Computed values

r2SCAN meta-GGA predicts that tetragonal V5Mo4Rh(110) (P4/mmm) (4.3 Å thick layer) has an E_surf of 2.8 J/m².
r2SCAN meta-GGA gives tetragonal Y5Bi4Se(100) (I4/m) (14.5 Å thick layer) an E_surf of 0.7 J/m².
r2SCAN+SOC predicts that trigonal Rb2LiAlF6(11-20) (P-3m1) (11.7 Å thick layer) (remark: doubtful: it includes the strain energy of another functional's geometry) has an E_surf of 0.3 J/m².
r2SCAN meta-GGA predicts that hexagonal Y3PtPd2In3(10-10) (P-62m) (19.7 Å thick layer) has an E_surf of 1.3 J/m².